{"formula": "zinc aluminum selenide (ZnAl2Se4)", "sg": "Fd-3m", "case": "(110) slab, outermost layer half a plane of Se, subsurface half a plane of Al, half a plane of Se and ZnAlSe2", "xc": "r2SCAN", "filled surface states above valence top [eV]": 0.59, "tensile surface stress averaged over directions [N/m]": 0.1}
{"formula": "ZrV2O7", "sg": "Pa-3", "case": "(100) surface, ending in O over V", "xc": "r2SCAN", "filled surface states above valence top [eV]": 0.44, "tensile surface stress averaged over directions [N/m]": 0.4}
{"formula": "ZnBa2S3(100) surface", "sg": "Pnma", "case": "outermost layer Zn, subsurface S", "xc": "r2SCAN+rVV10", "filled surface states above valence top [eV]": 0.28, "tensile surface stress averaged over directions [N/m]": 0.8}
{"formula": "SnSrS2(100) surface", "sg": "P21/c", "case": "outermost layer S, subsurface Sn and S", "xc": "r2SCAN+rVV10", "filled surface states above valence top [eV]": 0.27, "tensile surface stress averaged over directions [N/m]": 0.3}
{"formula": "Bi2W2O9", "sg": "Pbcn", "case": "(100) surface, ending in half a plane of O over O and W", "xc": "r2SCAN", "filled surface states above valence top [eV]": 0.12, "empty surface states below conduction bottom [eV]": 0.60, "tensile surface stress averaged over directions [N/m]": 1.7}
{"formula": "monoclinic aluminum niobate(010) surface", "case": "outermost layer AlNbO4, subsurface AlNbO4", "xc": "r2SCAN", "filled surface states above valence top [eV]": 0.36, "tensile surface stress averaged over directions [N/m]": 0.4}
{"formula": "melilite-type BeCa2Si2O7(101) surface", "case": "outermost layer O, subsurface Ca, 2 O, Si and BeO", "xc": "r2SCAN", "filled surface states above valence top [eV]": 0.72, "empty surface states below conduction bottom [eV]": 0.31, "tensile surface stress averaged over directions [N/m]": 0.6}
{"formula": "LaGaOSe2", "sg": "Pca21", "case": "(010) surface, ending in Se over Ga", "xc": "r2SCAN", "filled surface states above valence top [eV]": 0.43, "tensile surface stress averaged over directions [N/m]": 0.5}
{"formula": "Mg2Si2As3P(100) surface", "sg": "C2", "case": "outermost layer half a plane of As, subsurface MgSi", "xc": "r2SCAN", "filled surface states above valence top [eV]": 0.55, "empty surface states below conduction bottom [eV]": 0.46, "tensile surface stress averaged over directions [N/m]": 1.1}
{"formula": "ZnY2O4(311) surface", "sg": "C2/m", "case": "outermost layer 2 Y, subsurface ZnO4", "xc": "r2SCAN", "filled surface states above valence top [eV]": 0.11, "tensile surface stress averaged over directions [N/m]": 0.5}
{"formula": "johannsenite (MnCaSi2O6)", "case": "(11-1) slab, outermost layer CaO, subsurface Si", "xc": "r2SCAN+U", "filled surface states above valence top [eV]": 0.20, "empty surface states below conduction bottom [eV]": 0.31, "tensile surface stress averaged over directions [N/m]": 0.0}
{"formula": "Na2SrMgP2O8(110) surface", "sg": "C2/c", "case": "outermost layer O (out of NaPO2), subsurface O, NaPO, NaPO (out of NaPO2) and O", "xc": "r2SCAN", "filled surface states above valence top [eV]": 1.08, "empty surface states below conduction bottom [eV]": 0.94, "tensile surface stress averaged over directions [N/m]": 0.6}
{"formula": "silver zinc phosphate (AgZnPO4)", "sg": "P21/c", "case": "(021) slab, outermost layer ZnO, subsurface AgO2", "xc": "r2SCAN", "filled surface states above valence top [eV]": 0.64, "tensile surface stress averaged over directions [N/m]": -0.2}
{"formula": "lithium hexahydroxostannate (Li2Sn(OH)6)", "sg": "P21/c", "case": "(010) slab, outermost layer H, subsurface half a plane of Li2O4H2, H, O and Sn", "xc": "r2SCAN", "filled surface states above valence top [eV]": 0.11, "tensile surface stress averaged over directions [N/m]": 0.2}
{"formula": "Ta2VO6", "sg": "P42/mnm", "case": "(110) surface, ending in 2 O over O", "xc": "r2SCAN+U", "filled surface states above valence top [eV]": 0.55, "tensile surface stress averaged over directions [N/m]": 0.5}
{"formula": "Sr2NiUO6", "sg": "P21/c", "case": "(010) surface, ending in half a plane of O over half a plane of O and Sr", "xc": "r2SCAN+U", "filled surface states above valence top [eV]": 0.31, "tensile surface stress averaged over directions [N/m]": -0.3}
{"formula": "strontium borophosphate (SrBPO5)", "sg": "P3121", "case": "(10-10) slab, outermost layer O (out of SrPO), subsurface O, SrP (out of SrPO) and O", "xc": "r2SCAN", "filled surface states above valence top [eV]": 0.28, "empty surface states below conduction bottom [eV]": 0.38, "tensile surface stress averaged over directions [N/m]": 1.1}
{"formula": "Na2Ba2B10O17(OH)2", "sg": "C2", "case": "(10-1) surface, ending in OH (out of BOH) over O, BaBO2, B, B (out of BOH) and BO2", "xc": "r2SCAN", "filled surface states above valence top [eV]": 0.70, "empty surface states below conduction bottom [eV]": 0.48, "tensile surface stress averaged over directions [N/m]": 0.6}
{"formula": "Ba6Y2W3O18", "sg": "R-3m", "case": "(10-14) surface, ending in Ba over O", "xc": "r2SCAN", "filled surface states above valence top [eV]": 0.57, "tensile surface stress averaged over directions [N/m]": 0.7}
{"formula": "tin disulfide (SnS2)", "sg": "Fd-3m", "case": "(111) slab, outermost layer half a plane of Sn, subsurface 4 S", "xc": "r2SCAN", "filled surface states above valence top [eV]": 0.38, "tensile surface stress averaged over directions [N/m]": 0.3}
{"formula": "MnNiCa3O6(11-20) surface", "sg": "R-3c", "case": "outermost layer 2 Ca, subsurface 2 O", "xc": "r2SCAN+U", "filled surface states above valence top [eV]": 0.39, "empty surface states below conduction bottom [eV]": 0.13, "tensile surface stress averaged over directions [N/m]": 1.0}
{"formula": "C7H6CuMo2N4O7(102) surface", "sg": "P-1", "case": "outermost layer O (out of OH), subsurface O, O, H (out of OH) and MoC3OH3", "xc": "r2SCAN+rVV10", "filled surface states above valence top [eV]": 0.15, "tensile surface stress averaged over directions [N/m]": -0.2}
{"formula": "Co3Ca2O8(010) surface", "sg": "P-1", "case": "outermost layer O, subsurface O and Ca", "xc": "r2SCAN+U", "filled surface states above valence top [eV]": 0.14, "empty surface states below conduction bottom [eV]": 0.20, "tensile surface stress averaged over directions [N/m]": 0.9}
{"formula": "MgY2Se4 spinel(111) surface", "case": "outermost layer half a plane of Y, subsurface Mg", "xc": "r2SCAN+rVV10", "filled surface states above valence top [eV]": 0.44, "tensile surface stress averaged over directions [N/m]": 0.1}
{"formula": "CrScS3(0001) surface", "sg": "R-3", "case": "outermost layer Cr, subsurface 3 S", "xc": "r2SCAN", "filled surface states above valence top [eV]": 0.27, "tensile surface stress averaged over directions [N/m]": 0.5}
{"formula": "Ge", "sg": "P43212", "case": "(100) surface, ending in Ge over Ge, Ge and Ge", "xc": "r2SCAN", "filled surface states above valence top [eV]": 0.36, "empty surface states below conduction bottom [eV]": 0.17, "tensile surface stress averaged over directions [N/m]": -0.2}
{"formula": "K2MnF6", "sg": "Fm-3m", "case": "(110) surface, ending in 2 F over K2MnF2", "xc": "r2SCAN+U", "filled surface states above valence top [eV]": 0.35, "tensile surface stress averaged over directions [N/m]": 0.0}
{"formula": "ν-samarium borate(010) surface", "case": "outermost layer O, subsurface O and SmB", "xc": "r2SCAN", "remark": "4f levels left out", "filled surface states above valence top [eV]": 0.52, "tensile surface stress averaged over directions [N/m]": 1.4}
{"formula": "SnCu4P10(11-20) surface", "sg": "R3m", "case": "outermost layer half a plane of Cu2P6, subsurface Cu2SnP4", "xc": "r2SCAN", "filled surface states above valence top [eV]": 0.24, "empty surface states below conduction bottom [eV]": 0.18, "tensile surface stress averaged over directions [N/m]": 0.2}
{"formula": "forsterite (magnesium orthosilicate)", "sg": "Pnma", "case": "(110) slab, outermost layer 2 O, subsurface SiO", "xc": "r2SCAN", "filled surface states above valence top [eV]": 2.14, "empty surface states below conduction bottom [eV]": 1.50, "tensile surface stress averaged over directions [N/m]": -0.5}
{"formula": "SrBON", "sg": "P21/c", "case": "(011) surface, ending in SrN over SrO", "xc": "r2SCAN", "filled surface states above valence top [eV]": 0.59, "empty surface states below conduction bottom [eV]": 1.03, "tensile surface stress averaged over directions [N/m]": 0.6}
{"formula": "high-temperature monoclinic bismuth phosphate(101) surface", "case": "outermost layer O, subsurface O and BiP", "xc": "r2SCAN", "filled surface states above valence top [eV]": 0.51, "empty surface states below conduction bottom [eV]": 0.36, "tensile surface stress averaged over directions [N/m]": 1.1}